First-principles data

formula, system, functional, remark, E_TS relative to separated reactants [eV], "E_b,rev referenced to the adsorbed products [eV]"
Ge(111) surface with every top-layer Ge atom singly H-terminated, "reaction Ge-H* + WF6 → Ge-WF5* + HF (ligand exchange on a hydrogen-ended surface), 1.25 nm² surface cell", HSE06-D3(BJ)//r²SCAN+rVV10 with a ωB97M-V cluster correction, not checked against measurements, 1.56, 0.95